Calculated properties

AlB2-type yttrium diboride by DFT-r2SCAN => elastic constant C33 356.1 GPa, elastic constant C44 166.1 GPa, Hill-averaged Poisson ratio 0.143, longitudinal acoustic velocity (polycrystalline average) 8.640 km/s, aggregate shear-wave velocity VS 5.578 km/s, Debye characteristic temperature from elastic data 792.9 K
Zr-Ru-Ni-Ga compound Zr3Ru2NiGa3 (space group P-62m) by DFT-PBEsol => elastic constant C33 206.6 GPa, elastic constant C44 91.64 GPa, Hill-averaged Poisson ratio 0.320, longitudinal acoustic velocity (polycrystalline average) 5.465 km/s, aggregate shear-wave velocity VS 2.812 km/s, Debye characteristic temperature from elastic data 371.3 K